Simulation summary

HSE06 predicts that Ge2MgSrZn2 in P-3m1 (-0.8% equibiaxial strain in (0001)) has a computed E_gap of 0.00 eV. PBEsol gives Au4Fr4SSe3 in Imm2 (external pressure of 3 GPa) an average volume per atom of 31.2 Å3/atom. HSE06 gives CaIO6RbSr in R3 (external pressure of 10 GPa) an average volume per atom of 14.3 Å3/atom. r2SCAN+rVV10 predicts that GaOsTl in I4mm has a computed E_gap of 0.00 eV. PBEsol predicts that α-cristobalite O2Si has a computed E_gap of 5.55 eV. As measured, O2Si (amorphous) has a band gap of 8.9 eV (approximate). r2SCAN+rVV10 gives MgRh2B2 in I4/mmm a density of states N(E) averaged over approximately E_F ± 0.2 eV of 0.130 states/eV per atom. SevenNet-l3i5 (machine-learned potential) predicts that AsS3ScSe in P1 has a lowest zone-center optical phonon frequency (negative if imaginary) of 45.18 1/cm. r2SCAN+D3(BJ) predicts that cubic AlAs (-0.5% equibiaxial strain in (111)) has a computed min. direct gap of 2.688 eV. In experiments on unstrained AlAs (F-43m), the smallest direct gap is 3.0 eV (298 K). HSE06 gives WPd3 in I4/mmm (on the lattice of NbPd3) (remark: without LO-TO splitting) a top zone-centre optical mode of 214 1/cm. optB88-vdW gives LaZr2Ir2 in I4/mmm (at 2 GPa) a density of states N(E) averaged over approximately E_F ± 0.2 eV of 0.750 states/eV per atom. r2SCAN predicts that InNTi3 in Pm-3m (+1% equibiaxial strain in (001)) has an E_strain of -1.342 meV atom⁻¹ and a ⟨σ_∥⟩ (tension positive) of -0.113 GPa. PBEsol gives Al3Cu2Ta3 in P3m1 an average volume per atom of 16.2 Å3/atom. MACE-MPA-0 (machine-learned potential) predicts that eta-AuSn4 in Ccce (remark: without LO-TO splitting) has a top zone-centre optical mode of 122 1/cm. PBEsol+D3(BJ) predicts that Ca3O4Sr in Pm-3m (+3% equibiaxial strain in (001)) has an average volume per atom of 14.7 Å3/atom. PBEsol gives Ge2Ni2PdV in P4mm (external pressure of 10 GPa) an average volume per atom of 12.5 Å3/atom. r2SCAN gives Ge3N8Sn3 in R-3m an average volume per atom of 11.6 Å3/atom.